ZnN6 in P1 / r²SCAN / lattice constant a: 5.632 Å / lattice constant b: 6.168 Å / lattice constant c: 7.183 Å
Fe5Si3 in Im-3m / GGA-PBEsol / lattice constant a: 5.482 Å
AgAlS2 in P3m1, Bi-on-S substitution (Bi(S)) (4-fold site), with 5.56% bismuth / r²SCAN / lattice constant a: 3.549 Å / lattice constant c: 6.974 Å / mean distance from the doped site to its 4 nearest neighbours: 2.675 Å / change in volume per atom: 3.650 %
Nb6WZn in I4/mmm / r²SCAN / lattice constant a: 4.623 Å / lattice constant c: 12.98 Å